Q: What does r2SCAN on r2SCAN+rVV10 geometries give for an O atom (in C2H6ClO3Si; bonded to O and C; accepting an H bond from O) of the adsorbed product of the step O-SiMe2Cl* + O3 → O-SiMeCl(OOOMe)* (earlier: SiMe2Cl2 binds at O-H and loses Cl as HCl) on α-cristobalite SiO2(101) with 4.9 Q³ silanols/nm² (coverage 0.61 per nm²) (remark: the product may have lower forms)?
A: The Bader charge of O (ground state) is -0.57 e.

Q: What does HSE06 ΔSCF on r2SCAN+rVV10 geometries give for an O atom (in C2H5O; bonded to C, and to 2 Hf of the surface) of reacted Si(OEt)4 (split into C6H15O3Si (on Hf and O) and C2H5O (on Hf)) on bare, unpassivated (001) surface of the monoclinic polymorph of HfO2 (coverage 0.95 per nm²) (remark: its lab check passed, but had no case like this; the surface is metastable, as it has a lower form; other products may be lower)?
A: The core-level O 1s binding energy (from the vacuum level of the adsorbate-free surface, calibrated to one measured line) is 537.07 eV and the core-level O 1s binding-energy shift (relative to the substrate's own line) is 1.02 eV.